| Formula | Case | Theory | Specific surface energy [J/m²] |
|---|---|---|---|
| double perovskite Ca3TeO6 | (101) surface | r²SCAN | 1.25 |